Simulation summary

CuInSn2(110) surface in P4/mmm, film 6.8 angstroms in thickness
functional: r2SCAN meta-GGA
surface energy: 0.25 J/m2

ScAl2Si2(0001) surface in P-3m1, film 12.3 angstroms in thickness
functional: HSE06 hybrid DFT
remark: doubtful: it includes the strain energy of another functional's geometry
surface energy: 1.00 J/m2

HfGaAl(001) surface in P4/nmm, film 14.0 angstroms in thickness
functional: optB88-vdW
remark: doubtful: it includes the strain energy of another functional's geometry
surface energy: 1.56 J/m2

Zr2CoNiSb2(110) surface in I-42d, film 4.3 angstroms in thickness
functional: HSE06 hybrid DFT
remark: doubtful: it includes the strain energy of another functional's geometry
surface energy: 1.60 J/m2

ScV4Ru5(110) surface in P4/mmm, film 4.2 angstroms in thickness
functional: MACE-MPA-0 (machine-learned potential)
surface energy: 2.01 J/m2

Y2ZnAl in Fm-3m, (110) surface, 12.6 Å film
functional: HSE06 hybrid DFT
remark: doubtful: it includes the strain energy of another functional's geometry
surface energy: 1.25 J/m2

CsLiCdO2(010) surface in P-1, film 16.9 angstroms in thickness
functional: HSE06 hybrid DFT
surface energy: 0.47 J/m2

YScPd in Pnma, (001) surface, 16.6 Å film
functional: WC
remark: doubtful: it includes the strain energy of another functional's geometry
surface energy: 1.41 J/m2

Ag3Cu2Al2 in R3m, (11-20) surface, 5.6 Å film
functional: r2SCAN meta-GGA
surface energy: 1.09 J/m2

TaRuAu(110) surface in I4mm, film 4.7 angstroms in thickness
functional: HSE06 hybrid DFT
remark: doubtful: it includes the strain energy of another functional's geometry
surface energy: 2.01 J/m2

BaTiNiAs2(100) surface in I-4m2, film 8.0 angstroms in thickness
functional: r2SCAN meta-GGA
surface energy: 1.06 J/m2

Ba2MgS2I2(100) surface in I4/mmm, film 5.0 angstroms in thickness
functional: vdW-DF3-opt1
remark: doubtful: it includes the strain energy of another functional's geometry
surface energy: 0.47 J/m2